Calculated properties

Task: estimate the BLYP result for ordered Ta0.5Nb0.5Co2 in R-3m (antiferromagnetic order between adjacent (11-20) planes) (remark: doubtful: it includes the strain energy of another functional's geometry).
Answer: energy relative to the ferromagnetic start -0.02 meV per Co atom

Q: What does PBE+D3(BJ) give for NbSSe in P3m1 ((0001) plane strained biaxially by +2.4%, remaining dimensions unchanged)?
A: The energy relative to the unstrained cell is 14.02 meV/atom and the mean in-plane stress, positive in tension is 4.977 GPa.